{"compound": "NbBr3Cl", "space_group": "C2/m, monoclinic", "method": "r²SCAN+rVV10", "calculated band gap [eV]": 1.1}
{"compound": "K2IrCl4F2", "space_group": "I4/mmm, tetragonal", "method": "HSE06", "calculated band gap [eV]": 1.8}